First-principles data

tetragonal CuZn₂MnS₄ (No. 121)
functional: DFT-r2SCAN
mean on-site interatomic force constant (IFC) for Cu: 83 N/m
mean on-site interatomic force constant (IFC) for Zn: 106 N/m
mean on-site interatomic force constant (IFC) for Mn: 134 N/m
mean on-site interatomic force constant (IFC) for S: 141 N/m

monoclinic AgCdAlTe₃ (No. 8)
functional: r2SCAN+rVV10
mean on-site interatomic force constant (IFC) for Ag: 54 N/m
mean on-site interatomic force constant (IFC) for Cd: 79 N/m
mean on-site interatomic force constant (IFC) for Al: 128 N/m
mean on-site interatomic force constant (IFC) for Te: 115 N/m

tetragonal CsAuCl3 perovskite (I4/mmm)
functional: r2SCAN+rVV10
mean on-site interatomic force constant (IFC) for Cs: 18 N/m
mean on-site interatomic force constant (IFC) for Au: 198 N/m
mean on-site interatomic force constant (IFC) for Cl: 74 N/m

CuAu2F8 (P21/c)
functional: DFT-r2SCAN
mean on-site interatomic force constant (IFC) for Cu: 210 N/m
mean on-site interatomic force constant (IFC) for Au: 541 N/m
mean on-site interatomic force constant (IFC) for F: 149 N/m

2H-niobium diselenide (No. 194)
functional: r2SCAN+rVV10
mean on-site interatomic force constant (IFC) for Nb: 239 N/m
mean on-site interatomic force constant (IFC) for Se: 145 N/m

monoclinic La₃AlCrS₇ (No. 4)
functional: DFT-r2SCAN
mean on-site interatomic force constant (IFC) for La: 111 N/m
mean on-site interatomic force constant (IFC) for Al: 215 N/m
mean on-site interatomic force constant (IFC) for Cr: 103 N/m
mean on-site interatomic force constant (IFC) for S: 111 N/m

rhombohedral AgSiP (No. 160)
functional: DFT-r2SCAN
mean on-site interatomic force constant (IFC) for Ag: 67 N/m
mean on-site interatomic force constant (IFC) for Si: 223 N/m
mean on-site interatomic force constant (IFC) for P: 233 N/m

triclinic CoSb₂S₂O₄F₁₂ (No. 2)
functional: r2SCAN+U+rVV10
mean on-site interatomic force constant (IFC) for Co: 191 N/m
mean on-site interatomic force constant (IFC) for Sb: 806 N/m
mean on-site interatomic force constant (IFC) for S: 715 N/m
mean on-site interatomic force constant (IFC) for O: 369 N/m
mean on-site interatomic force constant (IFC) for F: 161 N/m